- CSiO4 [P-3m1]: MACE-MPA-0+D3(BJ) (machine-learned potential) formation enthalpy -1.52 eV per atom
- PdSb [F-43m]: MACE-MPA-0 (machine-learned potential) formation enthalpy -0.07 eV per atom
- PtAu2CdZn4 [R-3m]: MACE-MPA-0 (machine-learned potential) formation enthalpy -0.23 eV per atom
- Ag₂AuSn [F4̄3m, #216]: LAK formation enthalpy 0.05 eV per atom